MoTlO4 (Cmmm) was studied in HSE06, where its net spin moment equals 0.17 μB/atom.